DFT results

HSE06-D3(BJ)//r²SCAN+rVV10 run on hydroxylated bixbyite In2O3 (111) surface at a bridging-OH density of 3.4 nm⁻², etch step *In + *OH + HF(g) + HF(g) → *In-F + HF(g) + H2O(g) (HF turning OH into H2O, with a second HF as the proton's relay), supercell cross-section 1.78 nm² (remark: not checked against measurements; a barrierless path may exist; a higher saddle may lie on the way; includes a rearrangement after desorption; the saddle covers only a later part of the step; the saddle may be that of another motion) finished: effective activation energy Ea,eff (largest rise from any state to any subsequent state, desorption included) = 1.90 eV
harmonic transition-state theory on rev-vdW-DF2 run on reaction IrCp(CO)2* → Ir(CO)2* + (Cp)* on Ir(111) precovered with 1.2 (Cp) per nm², cell cross-section 1.61 nm^2 (remark: this method missed its lab check on clean surfaces' barriers; may be too fast, as any rise to the separated fragments isn't counted) finished: log10(reaction probability per collision from the gas) at 300 °C, site blocking by the layer ignored = 0.0
HSE06 at r²SCAN's lattice run on C-type Y2O3, substitutional nitrogen on the oxygen site paired with substitutional silicon on the yttrium site, charge +1, C1 symmetry, local vibrational mode: the 3rd highest of 5, shared by the defect's Si and N (remark: its lab check passed, but had no case like this) finished: harmonic frequency ω = 764 cm⁻¹
rev-vdW-DF2 run on hydroxylated α-cristobalite SiO2(101) (single silanols, 4.9 OH/nm²), band of the Si-O stretch of OH bonded to Ru and Si (mixed with the bend of CH bonded to two C and Ru; one mode per cell) at the reacting site before the step O-Ru(C5H5)* + H2O + H2O → O-Ru(OH)* + CpH + H2O (earlier: RuCp2 binds at O-H and loses Cp as CpH), supercell cross-section 1.6 nm² finished: average interatomic distance in the bonds that stretch = 1.675 angstrom
r²SCAN+rVV10 run on Sb2Te3 (R-3m), tetradymite structure, in tension along [2-1-10], other stresses relaxed finished: Sb-Te bond length (most elongated bond of this type) under a tensile strain of 0% = 3.172 angstrom, Sb-Te bond length (most elongated bond of this type) under a tensile strain of 1% = 3.176 angstrom, Sb-Te bond length (most elongated bond of this type) under a tensile strain of 2.5% = 3.182 angstrom, Sb-Te bond length (most elongated bond of this type) under a tensile strain of 5% = 3.196 angstrom
r²SCAN run on gallium zinc oxide (amorphous, 5 Ga per 1 Zn), O atom (bonded to 2 Ga and 1 Zn at 1.87 to 1.99 Å) (the lower in coupling of 2 such), melt-quench model no. 7, without defects (remark: such values missed their lab check; a learned potential made the glass) finished: NQCC C_Q for ¹⁷O = -3.98 MHz, EFG asymmetry parameter η = 0.65
HSE run on sinoite (Si2N2O), substitutional scandium on the silicon site, charge +1, spin 1, about C1 symmetry, nucleus: O with 2 Si at 1.61 to 1.64 Å, 2.64 Å from the atom with the most spin finished: net p-electron spin within the atom's projector augmented-wave sphere = 0.023 electrons
GGA-PBEsol run on Ruddlesden-Popper phase Sr5Ti4O13 with 2 Pb substituted for Sr in a cell of 2 formula units, lowest-energy configuration found, zero stress, SG P-1, ideal RP axes a ≤ b, single-domain, 0 K, strain held fixed (remark: the same calculation in r2SCAN+rVV10 missed its lab check; a very soft mode makes the permittivity uncertain along one axis; functionals disagree over twofold along one direction) finished: smallest principal value of the zero-frequency dielectric tensor = 105, intermediate principal static dielectric constant = 124, maximum principal static relative permittivity = 770
TASK on r²SCAN geometries run on heavily doped CdTe (F-43m) with 3.12% substitution of Te by P ([P] = 4.5×10²⁰ cm⁻³), neutral dopants in a periodic supercell, lattice constants fixed at the undoped r2SCAN+rVV10 values, without SOC (remark: not checked against measurements) finished: no. of itinerant holes per dopant atom = 1
DD-RSH-CAM run on InN, substitutional cadmium on the indium site finished: nearest-neighbour distance dNN of Cd (neighbour: N), charge +1 = 2.16 angstrom, Cd dopant offset from the lattice site at q = +1 = 0.17 angstrom, nearest-neighbour distance dNN of Cd (neighbour: N), charge 0 = 2.21 angstrom, Cd dopant offset from the lattice site at q = 0 = 0.09 angstrom
HSE06 on r²SCAN geometries run on amorphous InGaZnO_x (In/Ga/Zn molar ratio 2/1/2), H atom (neighbours Ga at 1.63 Å (which has 3 O), Zn at 1.78 Å (3 O), In at 2.37 Å (4 O); nearest O at 2.69 and 2.90 Å) at an O vacancy holding two H (charge 0; as two H on metals; the missing O was bonded to 1 In, 1 Ga and 1 Zn; nearest metals Ga at 1.7 Å, Zn at 2.1 Å, In at 2.2 Å, Zn at 3.4 Å and Ga at 3.5 Å) (remark: such values missed their lab check, which had only other elements; a learned potential made the glass) finished: NQCC C_Q for ²H = 0.063 MHz, EFG asymmetry parameter η = 0.50
B2GP-PLYP-D3(BJ)//ωB97X-D3(BJ) run on the gas-phase dissociative ionization e⁻ + Se(NHMe)(NEtMe) → Se(NHMe) + NEtMe⁺ (rearranged) + 2 e⁻ (remark: not checked against measurements) finished: thermochemical threshold Eth(0 K) = 7.00 eV
PBEsol ΔSCF on r²SCAN+rVV10 geometries run on β-Si3N4(0001) with 6.0 NH2 and 6.0 NH per nm², O atom (in a molecule with no bond to the surface; bonded to H and C; donating an H bond to O) of intact adsorbed 2,2,6,6-tetramethyl-3,5-heptanedione (enol), coverage 0.67 per nm² (remark: not checked against measurements) finished: core-level O 1s binding-energy shift (relative to O bonded to H and C in gaseous Hthd) = -0.70 eV
optB88-vdW//rev-vdW-DF2 run on the reaction SiBrN(CH3)2* → N(CH3)2* + SiBr* on Si-terminated C49-TiSi2(021) (axes a < c < b) (remark: the same calculation in rev-vdW-DF2 missed its lab check) finished: intrinsic activation energy of the surface step, from the adsorbed reactant = 0.32 eV
DD-PBE0 on HSE06 geometries run on ordered Hf0.5Zr0.5O2 (Pc), substitutional fluorine on the oxygen site paired with substitutional gallium on the hafnium site, polar orthorhombic phase, Hf and Zr in alternate (001) planes, charge +1, spin 1/2, on the O site with 2 Hf and 1 Zr at a mean 2.11 Å, about C1 symmetry, nucleus: O with 1 Ga at 2.02 Å, 1 Zr at 2.37 Å and 1 Hf at 2.40 Å, with the most spin (remark: a lower, rearranged state exists) finished: ¹⁷O A_iso = -49.5 MHz, anisotropic part b of the ¹⁷O hyperfine interaction (A∥ = a_iso + 2b) = -128 MHz, oxygen-17 quadrupole coupling constant (QCC) = -13.5 MHz, spin-up minus spin-down electron count in the atom's Voronoi cell = 0.860 electrons
DD-r²SCAN run on α-Al2O3 (R-3c), Be on Al's site, net spin 2 μB at charge +1 and 1 μB at charge 0 finished: offset ΔQ of the potential energy curve minima for charge states +1 and 0 = 1.59 amu^½ Å, peak atomic displacement for the +1/0 charge-state pair = 0.16 angstrom